Relaxed structures from a DFT study of the Ga vacancy at the Ga core of the 90° Shockley partial in GaSb (F-43m)

They can include metastable forms and reference structures, such as a clean host or a free molecule. Learned potentials proposed many of the starting structures, and made any amorphous part.

The defect in the dipole's cell (Ga287Sb288, charge -1), relaxed in r2SCAN:
575
Lattice="21.2393 -21.3152 0.0118 23.7565 21.3152 -0.032 0 0 17.3492" pbc="T T T"
Ga 19.5 -13.75 0.006
Sb 11.884 -11.103 0.017
Sb 19.451 -11.087 0.009
Ga 21.962 -10.209 0.006
Sb 29.427 -7.564 0.005
Sb 21.98 -7.548 0.014
Ga 24.489 -6.662 0.009
Ga 31.917 -6.697 0.025
Ga 9.312 -6.612 0.009
Ga 16.966 -6.628 0.001
Sb 9.257 -3.953 0.011
Sb 24.595 -4 0.011
Sb 31.962 -4.046 0.024
Ga 4.182 -3.097 0.001
Ga 19.615 -3.101 0.005
Ga 27.105 -3.101 0.003
Ga 8.837 0.434 0.026
Sb 22.828 3.097 0.006
Sb 38.366 3.064 -0.001
Sb 15.509 3.255 0.006
Ga 25.355 4.003 0.003
Ga 40.867 4.019 -0.021
Ga 17.978 4.064 0.028
Sb 33.098 6.597 0.022
Sb 18.07 6.698 0.023
Sb 25.488 6.661 0.003
Ga 28.012 7.541 0.003
Ga 35.632 7.518 -0.009
Ga 13.138 7.591 -0.001
Ga 20.55 7.571 0.01
Sb 13.131 10.212 0.003
Sb 20.58 10.219 0.009
Sb 28.061 10.205 -0.002
Ga 15.616 11.062 0.038
Ga 23.065 11.115 -0.004
Ga 30.579 11.093 0.008
Sb 23.037 13.772 -0.012
Sb 30.566 13.762 -0.01
Ga 18.062 14.584 -0.012
Ga 25.531 14.664 -0.019
Ga 20.416 18.187 -0.025
Ga 33.07 3.905 0.068
Sb 15.589 13.698 0.075
Ga 34.464 -3.256 0.19
Ga 14.902 0.702 0.403
Sb 34.986 -0.678 0.693
Ga 12.617 0.637 1.404
Sb 37.632 -0.649 1.912
Sb 13.243 -3.89 2.036
Sb 11.878 3.161 2.033
Sb 28.212 -14.629 2.144
Ga 13.184 -6.564 2.114
Sb 31.085 -0.496 2.131
Ga 26.24 0.455 2.099
Ga 42.565 0.475 2.104
Sb 4.633 3.091 2.147
Ga 7.07 4.047 2.089
Ga 14.287 4.143 2.149
Ga 9.434 7.597 2.105
Sb 21.671 17.296 2.14
Ga 24.143 18.2 2.13
Sb 23.843 20.863 2.094
Sb 18.418 -18.19 2.162
Ga 20.914 -17.297 2.159
Sb 20.775 -14.642 2.166
Ga 15.669 -13.792 2.174
Ga 23.273 -13.763 2.158
Sb 15.654 -11.103 2.167
Sb 23.212 -11.106 2.168
Sb 30.632 -11.091 2.156
Ga 33.128 -10.27 2.176
Ga 10.625 -10.168 2.189
Ga 18.179 -10.202 2.179
Ga 25.705 -10.218 2.165
Sb 25.714 -7.561 2.175
Sb 33.114 -7.646 2.178
Sb 10.641 -7.474 2.172
Sb 18.201 -7.527 2.188
Ga 20.731 -6.655 2.183
Ga 28.205 -6.674 2.17
Sb 5.475 -3.97 2.183
Sb 20.839 -3.99 2.188
Sb 28.29 -4.016 2.173
Ga 38.01 -3.263 2.167
Ga 30.786 -3.154 2.194
Ga 23.369 -3.099 2.176
Ga 7.986 -3.026 2.197
Ga 15.852 -3.05 2.167
Sb 23.682 -0.446 2.155
Ga 5.151 0.45 2.191
Ga 18.885 0.443 2.226
Sb 19.139 3.101 2.191
Sb 26.617 3.101 2.159
Ga 36.945 3.856 2.163
Ga 21.631 3.997 2.185
Ga 29.192 3.961 2.164
Sb 29.289 6.636 2.163
Sb 36.894 6.564 2.152
Sb 21.76 6.655 2.178
Sb 14.355 6.759 2.182
Ga 31.837 7.498 2.204
Ga 16.845 7.567 2.189
Ga 24.256 7.56 2.174
Sb 16.858 10.201 2.199
Sb 24.305 10.22 2.168
Sb 31.869 10.192 2.174
Ga 19.333 11.093 2.177
Ga 26.81 11.114 2.163
Sb 19.299 13.741 2.171
Sb 26.796 13.777 2.155
Ga 21.774 14.642 2.157
Ga 29.305 14.681 2.157
Ga 35.59 -6.804 2.284
Sb 7.74 -0.356 2.309
Sb 16.402 -0.433 2.266
Sb 34.289 3.006 2.29
Sb 35.563 -4.174 2.38
Ga 33.539 0.444 2.609
Sb 12.69 -0.397 3.898
Ga 12.095 -2.99 4.245
Sb 41.267 -0.458 4.217
Ga 38.684 0.454 4.188
Ga 10.687 4.116 4.218
Sb 22.153 -18.206 4.332
Ga 24.631 -17.31 4.325
Sb 24.5 -14.661 4.333
Sb 16.987 -14.647 4.338
Ga 19.503 -13.759 4.336
Ga 26.978 -13.773 4.326
Sb 11.887 -11.118 4.349
Sb 19.453 -11.095 4.343
Sb 26.915 -11.127 4.337
Ga 14.401 -10.17 4.337
Ga 21.965 -10.216 4.341
Ga 29.393 -10.247 4.328
Sb 21.98 -7.554 4.348
Sb 29.379 -7.616 4.341
Sb 14.416 -7.483 4.318
Ga 31.877 -6.84 4.344
Ga 24.487 -6.666 4.345
Ga 9.395 -6.507 4.346
Sb 31.875 -4.224 4.34
Sb 24.587 -4.005 4.345
Sb 9.423 -3.799 4.337
Ga 4.127 -3.122 4.33
Ga 27.092 -3.112 4.339
Sb 3.783 -0.461 4.283
Sb 27.343 -0.455 4.317
Ga 29.84 0.445 4.25
Ga 1.278 0.457 4.29
Sb 15.434 3.1 4.294
Sb 22.854 3.099 4.349
Sb 38.341 3.097 4.312
Sb 8.221 3.23 4.302
Ga 25.379 4.001 4.335
Ga 40.87 4.007 4.296
Sb 10.663 6.744 4.263
Sb 25.509 6.665 4.334
Ga 20.519 7.53 4.344
Ga 35.633 7.499 4.332
Ga 13.135 7.605 4.345
Ga 28.033 7.556 4.329
Sb 20.56 10.184 4.34
Sb 28.087 10.229 4.326
Ga 23.045 11.091 4.336
Ga 30.612 11.137 4.332
Sb 23.015 13.748 4.327
Sb 30.626 13.824 4.319
Ga 18.06 14.602 4.348
Ga 25.506 14.639 4.318
Sb 25.397 17.295 4.304
Ga 20.424 18.204 4.303
Ga 16.957 -6.61 4.366
Sb 39.229 -4.065 4.359
Sb 17.042 -3.938 4.385
Ga 19.609 -3.089 4.368
Sb 19.967 -0.442 4.449
Ga 15.159 0.427 4.421
Ga 22.513 0.448 4.379
Sb 30.42 3.058 4.362
Ga 17.915 3.983 4.352
Sb 18.033 6.638 4.353
Sb 33.091 6.585 4.404
Sb 13.122 10.23 4.351
Ga 15.622 11.039 4.375
Sb 15.608 13.667 4.413
Ga 34.288 -3.28 4.545
Ga 33.051 3.89 4.465
Ga 8.815 0.658 4.594
Sb 33.79 -0.689 5.07
Ga 11.069 0.652 5.655
Sb 31.135 -0.667 6.266
Sb 37.684 -0.5 6.421
Ga 42.518 0.457 6.401
Sb 11.819 3.136 6.369
Ga 9.437 7.58 6.447
Sb 23.825 20.867 6.429
Sb 18.387 -18.203 6.505
Ga 20.89 -17.309 6.506
Sb 20.759 -14.652 6.512
Sb 28.202 -14.62 6.514
Ga 23.259 -13.773 6.51
Ga 15.718 -13.742 6.512
Sb 15.68 -11.071 6.506
Sb 23.199 -11.115 6.515
Sb 30.634 -11.099 6.495
Ga 10.626 -10.181 6.516
Ga 18.202 -10.191 6.516
Ga 25.692 -10.233 6.511
Ga 33.12 -10.245 6.529
Sb 25.696 -7.58 6.518
Sb 33.11 -7.618 6.537
Sb 10.637 -7.488 6.512
Sb 18.222 -7.527 6.525
Ga 20.747 -6.655 6.523
Ga 28.188 -6.715 6.516
Ga 13.171 -6.561 6.502
Sb 28.241 -4.07 6.515
Sb 5.434 -4.016 6.49
Sb 20.856 -3.995 6.531
Sb 13.213 -3.874 6.505
Ga 30.73 -3.268 6.488
Ga 37.971 -3.166 6.507
Ga 7.93 -3.066 6.473
Ga 23.384 -3.104 6.522
Sb 7.337 -0.449 6.493
Ga 4.867 0.444 6.495
Ga 26.217 0.472 6.517
Sb 4.612 3.107 6.487
Sb 19.108 3.086 6.527
Sb 26.597 3.114 6.517
Ga 14.3 4 6.476
Ga 21.618 3.98 6.514
Ga 29.153 3.998 6.504
Ga 37.055 3.985 6.521
Ga 7.058 4.059 6.498
Sb 21.748 6.642 6.512
Sb 14.329 6.653 6.494
Sb 29.274 6.661 6.508
Sb 36.962 6.652 6.497
Ga 16.813 7.523 6.521
Ga 24.25 7.539 6.503
Ga 31.815 7.535 6.539
Sb 16.842 10.167 6.541
Sb 24.297 10.2 6.501
Sb 31.86 10.214 6.51
Ga 19.324 11.057 6.509
Ga 26.802 11.088 6.495
Sb 19.301 13.704 6.502
Sb 26.776 13.75 6.485
Ga 21.766 14.641 6.493
Ga 29.282 14.641 6.479
Sb 21.664 17.3 6.48
Ga 24.136 18.203 6.471
Ga 35.598 -6.796 6.585
Sb 35.571 -4.165 6.649
Ga 15.799 -3.007 6.575
Sb 23.699 -0.453 6.555
Ga 18.642 0.446 6.609
Sb 34.528 3.061 6.632
Sb 16.044 -0.348 6.775
Ga 35.25 0.49 6.936
Sb 11.038 -0.427 8.125
Ga 38.921 0.435 8.546
Ga 11.707 -3.001 8.564
Sb 27.527 -0.459 8.609
Sb 41.41 -0.465 8.612
Ga 8.576 0.401 8.632
Ga 30.118 0.448 8.552
Sb 8.285 3.083 8.623
Sb 30.465 3.088 8.642
Ga 10.693 4.087 8.555
Sb 10.651 6.713 8.614
Sb 25.411 17.305 8.64
Sb 22.155 -18.21 8.678
Ga 24.638 -17.317 8.679
Sb 24.513 -14.661 8.68
Sb 16.989 -14.641 8.684
Ga 19.501 -13.751 8.686
Ga 26.988 -13.746 8.688
Sb 11.886 -11.106 8.69
Sb 19.452 -11.088 8.69
Sb 26.936 -11.098 8.684
Ga 14.405 -10.18 8.68
Ga 21.963 -10.21 8.686
Ga 29.425 -10.221 8.674
Sb 29.429 -7.571 8.683
Sb 14.429 -7.496 8.668
Sb 21.982 -7.549 8.695
Ga 24.49 -6.663 8.69
Ga 31.917 -6.698 8.699
Ga 9.305 -6.641 8.677
Ga 16.968 -6.627 8.698
Sb 39.216 -4.097 8.653
Sb 9.216 -3.981 8.66
Sb 17.063 -3.962 8.716
Sb 24.596 -4 8.694
Sb 31.963 -4.046 8.696
Ga 4.15 -3.119 8.668
Ga 19.616 -3.102 8.705
Ga 27.106 -3.101 8.682
Sb 3.788 -0.459 8.716
Ga 1.25 0.445 8.679
Ga 22.441 0.448 8.704
Sb 22.822 3.093 8.695
Sb 38.367 3.061 8.675
Sb 15.491 3.214 8.692
Ga 33.073 3.904 8.742
Ga 17.967 4.041 8.693
Ga 25.351 3.999 8.685
Ga 40.868 4.015 8.658
Sb 33.1 6.597 8.695
Sb 18.053 6.678 8.692
Sb 25.486 6.657 8.68
Ga 28.01 7.536 8.679
Ga 35.635 7.515 8.664
Ga 13.133 7.561 8.654
Ga 20.536 7.555 8.681
Sb 13.125 10.189 8.664
Sb 20.569 10.204 8.682
Sb 28.057 10.199 8.671
Ga 15.609 11.05 8.708
Ga 23.055 11.101 8.669
Ga 30.577 11.082 8.681
Sb 15.585 13.688 8.746
Sb 30.554 13.75 8.657
Sb 23.022 13.758 8.661
Ga 18.058 14.577 8.662
Ga 25.515 14.647 8.654
Ga 20.414 18.184 8.652
Sb 19.903 -0.45 8.753
Ga 34.466 -3.257 8.864
Ga 14.848 0.662 9.028
Sb 34.993 -0.678 9.365
Ga 12.539 0.644 9.993
Sb 37.636 -0.653 10.587
Sb 11.882 3.177 10.701
Sb 18.413 -18.194 10.846
Ga 20.908 -17.298 10.848
Sb 28.23 -14.669 10.838
Sb 20.773 -14.645 10.849
Ga 23.269 -13.763 10.846
Sb 23.213 -11.107 10.849
Sb 30.641 -11.123 10.837
Ga 33.13 -10.282 10.843
Sb 33.114 -7.656 10.846
Sb 10.633 -7.482 10.843
Ga 28.209 -6.676 10.847
Ga 13.154 -6.5 10.798
Sb 5.443 -3.999 10.845
Sb 28.296 -4.019 10.848
Sb 13.162 -3.794 10.751
Ga 38.009 -3.268 10.842
Sb 31.094 -0.498 10.802
Sb 23.689 -0.449 10.849
Ga 26.246 0.455 10.781
Ga 42.543 0.47 10.803
Sb 4.656 3.093 10.835
Sb 26.618 3.1 10.838
Ga 36.945 3.856 10.838
Ga 7.125 3.994 10.813
Ga 29.194 3.96 10.84
Ga 14.287 4.166 10.817
Sb 29.289 6.634 10.839
Sb 36.893 6.564 10.828
Ga 24.242 7.549 10.848
Ga 9.454 7.554 10.81
Sb 24.294 10.209 10.842
Sb 31.867 10.189 10.849
Ga 26.8 11.1 10.837
Sb 19.296 13.737 10.846
Sb 26.78 13.762 10.827
Ga 21.77 14.637 10.833
Ga 29.289 14.655 10.828
Sb 21.666 17.29 10.819
Ga 24.138 18.192 10.813
Sb 23.812 20.853 10.817
Ga 15.667 -13.795 10.852
Sb 15.654 -11.106 10.851
Ga 10.625 -10.175 10.86
Ga 18.179 -10.204 10.86
Ga 25.705 -10.217 10.854
Sb 25.717 -7.562 10.855
Sb 18.204 -7.53 10.876
Ga 20.733 -6.658 10.865
Sb 20.84 -3.994 10.88
Ga 30.791 -3.156 10.869
Ga 7.953 -3.086 10.862
Ga 23.369 -3.1 10.859
Ga 15.788 -3.013 10.861
Sb 7.662 -0.426 10.939
Ga 5.079 0.444 10.874
Sb 19.095 3.093 10.878
Ga 21.601 3.986 10.864
Sb 21.742 6.644 10.854
Sb 14.347 6.774 10.851
Ga 31.837 7.495 10.877
Ga 16.841 7.566 10.859
Sb 16.856 10.199 10.871
Ga 19.331 11.09 10.851
Ga 35.589 -6.811 10.956
Ga 18.721 0.446 10.958
Sb 34.291 3.007 10.965
Sb 35.563 -4.179 11.053
Sb 16.166 -0.38 11.062
Ga 33.546 0.443 11.282
Sb 11.977 -0.203 12.536
Ga 11.913 -2.876 12.947
Sb 41.25 -0.462 12.908
Ga 29.856 0.444 12.922
Ga 38.671 0.452 12.871
Sb 22.17 -18.206 13.011
Ga 24.653 -17.316 13.011
Sb 16.984 -14.652 13.014
Sb 24.512 -14.665 13.012
Ga 19.498 -13.762 13.014
Ga 26.998 -13.793 13.012
Sb 11.882 -11.114 13.026
Sb 19.454 -11.101 13.019
Sb 26.925 -11.141 13.014
Ga 29.401 -10.257 13.002
Ga 14.391 -10.151 13.005
Ga 21.964 -10.22 13.017
Sb 21.986 -7.56 13.023
Sb 29.383 -7.624 13.013
Sb 14.398 -7.454 12.987
Ga 31.881 -6.847 13.016
Ga 24.489 -6.665 13.02
Ga 9.368 -6.561 13.018
Ga 16.943 -6.595 13.039
Sb 31.878 -4.23 13.012
Sb 39.227 -4.065 13.036
Sb 24.596 -4.008 13.019
Sb 9.353 -3.873 13.01
Ga 4.141 -3.132 13.015
Ga 19.579 -3.085 13.042
Ga 27.1 -3.112 13.012
Sb 3.817 -0.471 13.002
Sb 27.363 -0.457 12.988
Ga 22.479 0.448 13.049
Ga 1.3 0.457 12.987
Ga 9.126 0.54 13.005
Sb 8.39 3.135 12.976
Sb 22.838 3.096 13.023
Sb 30.426 3.058 13.037
Sb 38.335 3.095 12.99
Sb 15.351 3.169 13.016
Ga 10.85 4.048 13.03
Ga 17.869 3.981 13.035
Ga 25.368 3.996 13.008
Ga 40.863 4.004 12.974
Sb 18.016 6.64 13.032
Sb 10.701 6.691 12.964
Sb 25.5 6.66 13.008
Ga 20.506 7.528 13.019
Ga 28.025 7.547 13.003
Ga 35.632 7.503 13.006
Ga 13.143 7.62 13.03
Sb 13.125 10.24 13.023
Sb 20.557 10.183 13.015
Sb 28.077 10.218 13.001
Ga 23.042 11.089 13.012
Ga 30.599 11.118 13.008
Sb 23.017 13.747 13.003
Sb 30.603 13.8 12.993
Ga 18.061 14.603 13.024
Ga 25.509 14.637 12.996
Sb 25.405 17.294 12.982
Ga 20.423 18.202 12.983
Sb 17.003 -3.922 13.061
Sb 19.913 -0.436 13.126
Ga 33.054 3.892 13.14
Sb 33.091 6.587 13.079
Ga 15.626 11.042 13.051
Sb 15.609 13.669 13.087
Ga 34.289 -3.285 13.219
Ga 14.693 0.551 13.152
Sb 33.795 -0.692 13.742
Sb 31.141 -0.669 14.942
Sb 37.672 -0.501 15.102
Sb 7.685 -0.396 15.125
Ga 5.113 0.449 15.107
Ga 42.523 0.459 15.081
Sb 11.891 2.885 15.143
Sb 4.674 3.095 15.148
Ga 9.465 7.571 15.127
Ga 24.149 18.206 15.15
Sb 23.837 20.868 15.113
Sb 18.389 -18.203 15.177
Ga 20.892 -17.311 15.176
Sb 20.761 -14.654 15.184
Sb 28.245 -14.674 15.171
Ga 23.261 -13.776 15.181
Ga 15.713 -13.74 15.18
Sb 15.676 -11.069 15.167
Sb 23.202 -11.118 15.187
Sb 30.643 -11.106 15.168
Ga 10.623 -10.175 15.195
Ga 18.198 -10.192 15.184
Ga 25.694 -10.232 15.177
Ga 33.124 -10.244 15.207
Sb 25.699 -7.58 15.188
Sb 33.111 -7.618 15.214
Sb 10.631 -7.484 15.192
Sb 18.221 -7.529 15.185
Ga 20.746 -6.657 15.189
Ga 28.19 -6.713 15.184
Ga 13.148 -6.507 15.159
Sb 28.245 -4.069 15.187
Sb 5.465 -3.992 15.177
Sb 20.854 -3.999 15.188
Sb 13.127 -3.816 15.181
Ga 30.735 -3.27 15.161
Ga 37.968 -3.165 15.183
Ga 7.974 -3.058 15.171
Ga 23.383 -3.106 15.187
Ga 15.718 -2.981 15.231
Sb 23.713 -0.456 15.2
Ga 26.227 0.473 15.176
Sb 19.084 3.092 15.2
Sb 26.599 3.115 15.186
Ga 7.147 3.982 15.166
Ga 21.601 3.981 15.184
Ga 29.154 3.998 15.176
Ga 37.05 3.988 15.196
Ga 14.202 4.08 15.206
Sb 21.743 6.645 15.186
Sb 14.341 6.71 15.189
Sb 29.273 6.661 15.182
Sb 36.958 6.655 15.173
Ga 16.824 7.548 15.206
Ga 24.247 7.543 15.177
Ga 31.813 7.536 15.215
Sb 16.852 10.187 15.22
Sb 24.3 10.206 15.176
Sb 31.858 10.214 15.187
Ga 19.332 11.071 15.185
Ga 26.807 11.097 15.171
Sb 19.309 13.715 15.178
Sb 26.79 13.762 15.162
Ga 21.774 14.649 15.169
Ga 29.299 14.659 15.161
Sb 21.674 17.307 15.156
Ga 35.599 -6.796 15.261
Sb 35.57 -4.165 15.326
Ga 18.535 0.46 15.25
Sb 34.525 3.063 15.309
Sb 15.883 -0.309 15.409
Ga 35.241 0.491 15.616
Sb 11.287 -0.339 16.734
Ga 30.115 0.447 17.226
Ga 38.917 0.438 17.219
Ga 10.78 4.101 17.18
Sb 22.169 -18.21 17.335
Ga 24.654 -17.326 17.328
Sb 24.523 -14.666 17.34
Ga 26.998 -13.753 17.322
Sb 26.939 -11.102 17.341
Ga 14.405 -10.181 17.338
Ga 29.422 -10.21 17.334
Sb 14.428 -7.501 17.305
Sb 39.217 -4.092 17.328
Sb 17.062 -3.963 17.336
Ga 11.728 -2.891 17.336
Sb 27.524 -0.459 17.279
Sb 41.404 -0.463 17.283
Sb 3.925 -0.43 17.331
Sb 19.929 -0.45 17.338
Ga 1.343 0.451 17.316
Ga 22.459 0.452 17.332
Sb 8.357 3.1 17.334
Sb 30.463 3.087 17.315
Sb 10.669 6.724 17.303
Sb 25.437 17.324 17.318
Sb 16.988 -14.637 17.353
